Simulation summary

[r²SCAN+rVV10] amorphous Zn63In24Ga13 oxide (remark: a learned potential made the glass): Born effective charge averaged over Ga atoms = 2.85 e, Born effective charge averaged over In atoms = 3.18 e, Born effective charge averaged over O atoms = -2.07 e, Born effective charge averaged over Zn atoms = 2.10 e
[r²SCAN+rVV10] amorphous 36.4Nb2O5-39.4HfO2-15.2Y2O3-9.1ZrO2 (mol%) (remark: a learned potential made the glass): Born effective charge averaged over Hf atoms = 5.19 e, Born effective charge averaged over Nb atoms = 5.72 e, Born effective charge averaged over O atoms = -2.45 e, Born effective charge averaged over Y atoms = 4.17 e, Born effective charge averaged over Zr atoms = 5.26 e
[r²SCAN+rVV10] amorphous 79Ta2O5-21Ga2O3 (mol%) (remark: a learned potential made the glass): Born effective charge averaged over Ga atoms = 3.38 e, Born effective charge averaged over O atoms = -2.38 e, Born effective charge averaged over Ta atoms = 6.00 e
[r²SCAN+rVV10] a-Ge35Te46Se19 (remark: a learned potential made the glass): Born effective charge averaged over Ge atoms = 2.16 e, Born effective charge averaged over Se atoms = -1.78 e, Born effective charge averaged over Te atoms = -0.87 e
[r²SCAN+rVV10] amorphous Sb47Se29Te24 (remark: a learned potential made the glass): Born effective charge averaged over Sb atoms = 2.71 e, Born effective charge averaged over Se atoms = -2.57 e, Born effective charge averaged over Te atoms = -2.16 e
[r²SCAN+rVV10] a-Si43.4N51.9H4.7 (2.8 g/cc) (remark: a learned potential made the glass): Born effective charge averaged over H atoms = -0.27 e, Born effective charge averaged over N atoms = -2.55 e, Born effective charge averaged over Si atoms = 3.08 e
[r²SCAN+rVV10] a-Ge32Te50Se13S5 (remark: a learned potential made the glass): Born effective charge averaged over Ge atoms = 2.23 e, Born effective charge averaged over S atoms = -2.12 e, Born effective charge averaged over Se atoms = -1.82 e, Born effective charge averaged over Te atoms = -0.74 e
[r²SCAN+rVV10] amorphous 33.3SiO2-33.3SnO2-14.9In2O3-18.4ZnO (mol%) (remark: a learned potential made the glass): Born effective charge averaged over In atoms = 3.31 e, Born effective charge averaged over O atoms = -1.93 e, Born effective charge averaged over Si atoms = 3.33 e, Born effective charge averaged over Sn atoms = 3.91 e, Born effective charge averaged over Zn atoms = 2.19 e
[r²SCAN+rVV10] amorphous 57.5Al2O3-25.2SiO2-17.3ZrO2 (mol%) (remark: a learned potential made the glass): Born effective charge averaged over Al atoms = 2.81 e, Born effective charge averaged over O atoms = -1.87 e, Born effective charge averaged over Si atoms = 3.23 e, Born effective charge averaged over Zr atoms = 4.46 e
[r²SCAN+rVV10] amorphous Si82Y18 oxide (remark: a learned potential made the glass): Born effective charge averaged over O atoms = -1.73 e, Born effective charge averaged over Si atoms = 3.27 e, Born effective charge averaged over Y atoms = 3.50 e
[r²SCAN+rVV10] amorphous 46.3ZrO2-28.2TiO2-13La2O3-12.4SrO (mol%) (remark: a learned potential made the glass): Born effective charge averaged over La atoms = 4.27 e, Born effective charge averaged over O atoms = -2.50 e, Born effective charge averaged over Sr atoms = 2.62 e, Born effective charge averaged over Ti atoms = 4.45 e, Born effective charge averaged over Zr atoms = 5.07 e
[r²SCAN+rVV10] amorphous Zn80Sn20 oxide (remark: a learned potential made the glass): Born effective charge averaged over O atoms = -2.06 e, Born effective charge averaged over Sn atoms = 3.91 e, Born effective charge averaged over Zn atoms = 2.12 e
[r²SCAN+rVV10] amorphous Si40N35H25 at 2.564 g/cm³ (remark: a learned potential made the glass): Born effective charge averaged over H atoms = -0.50 e, Born effective charge averaged over N atoms = -2.61 e, Born effective charge averaged over Si atoms = 2.60 e
[r²SCAN+rVV10] a-Ge42Se30S28 (remark: a learned potential made the glass): Born effective charge averaged over Ge atoms = 2.35 e, Born effective charge averaged over S atoms = -1.83 e, Born effective charge averaged over Se atoms = -1.57 e
[r²SCAN+rVV10] a-Si33S67 (remark: a learned potential made the glass): Born effective charge averaged over S atoms = -1.15 e, Born effective charge averaged over Si atoms = 2.33 e
[r²SCAN+rVV10] a-Si0.78B0.22O1.47N0.28 (remark: a learned potential made the glass): Born effective charge averaged over B atoms = 2.12 e, Born effective charge averaged over N atoms = -1.97 e, Born effective charge averaged over O atoms = -1.68 e, Born effective charge averaged over Si atoms = 3.24 e
[r²SCAN+rVV10] a-Hf0.53Zr0.26Al0.13Ba0.08O1.172N0.456 (remark: a learned potential made the glass): Born effective charge averaged over Al atoms = 2.88 e, Born effective charge averaged over Ba atoms = 2.88 e, Born effective charge averaged over Hf atoms = 4.75 e, Born effective charge averaged over N atoms = -3.06 e, Born effective charge averaged over O atoms = -2.54 e, Born effective charge averaged over Zr atoms = 4.85 e
[r²SCAN+rVV10] amorphous 31.6Al2O3-43.4HfO2-25TiO2 (mol%) (remark: a learned potential made the glass): Born effective charge averaged over Al atoms = 3.03 e, Born effective charge averaged over Hf atoms = 4.85 e, Born effective charge averaged over O atoms = -2.22 e, Born effective charge averaged over Ti atoms = 4.48 e
[r²SCAN+rVV10] a-Si0.89Ca0.11O0.72N0.78 (remark: a learned potential made the glass): Born effective charge averaged over Ca atoms = 2.45 e, Born effective charge averaged over N atoms = -2.24 e, Born effective charge averaged over O atoms = -1.90 e, Born effective charge averaged over Si atoms = 3.20 e
[r²SCAN+rVV10] amorphous 42.9Al2O3-57.1SiO2 (mol%) (remark: a learned potential made the glass): Born effective charge averaged over Al atoms = 2.73 e, Born effective charge averaged over O atoms = -1.71 e, Born effective charge averaged over Si atoms = 3.16 e
[r²SCAN+rVV10] a-Si45N55 (2.805 g/cc) (remark: a learned potential made the glass): Born effective charge averaged over N atoms = -2.55 e, Born effective charge averaged over Si atoms = 3.12 e
[r²SCAN+rVV10] a-As31Se58Te11 (remark: a learned potential made the glass): Born effective charge averaged over As atoms = 1.77 e, Born effective charge averaged over Se atoms = -1.08 e, Born effective charge averaged over Te atoms = 0.79 e
[r²SCAN+rVV10] amorphous Nb19Ti12Ta6Te63 oxide (remark: a learned potential made the glass): Born effective charge averaged over Nb atoms = 6.85 e, Born effective charge averaged over O atoms = -2.41 e, Born effective charge averaged over Ta atoms = 6.51 e, Born effective charge averaged over Te atoms = 4.52 e, Born effective charge averaged over Ti atoms = 5.37 e
[r²SCAN+rVV10] amorphous 66.3HfO2-23.2SiO2-10.5Al2O3 (mol%) (remark: a learned potential made the glass): Born effective charge averaged over Al atoms = 2.94 e, Born effective charge averaged over Hf atoms = 4.78 e, Born effective charge averaged over O atoms = -2.19 e, Born effective charge averaged over Si atoms = 3.45 e